First-principles data

r2SCAN run on KGeSiH (C2/m) finished: ΔHf = -0.18 eV per atom
PBEsol run on CsTi2Sb2H (P4/mmm) finished: ρ(300 K) for 8 nm × 8 nm wire = 29.4 μΩ-cm